Computed values

formula; space group; theory; ΔH_f [eV per atom]; experiment
SnS2; Fd-3m; r2SCAN; -0.50; SnS2 (P-3m1): formation enthalpy = -154 kJ/mol (298 K)
Sn2Si4C5Ge; Cm; r2SCAN; 0.36; -
B4N3P; R-3m; r2SCAN+D3(BJ); -0.84; -
CaRuO3; I4/mcm; PBEsol; -1.89; -